Calculated properties

G0W0 from r²SCAN gives orthorhombic Cs2 N1 Nb1 O2 [Pnma] a calculated excess of the least direct gap over the band gap by G0W0, before the exciton of 0.00 eV.
HSE gives cubic Ge3 Ni1 P4 [P-43m] a calculated least direct gap of 0.42 eV.
crystal optics for second-harmonic generation (r²SCAN's bands, shifted to HSE06's gap) predicts that monoclinic F1 K2 O3 Rb1 Se1 [Cm] (wavelength: 1064) has a birefringence at 1064 nm of 0.043 and a shortest phase-matched harmonic of 311 nm.
GGA-PBEsol predicts that tetragonal Ge1 Mg2 Ru2 [P4/mbm] has a formation energy of -0.19 eV/atom.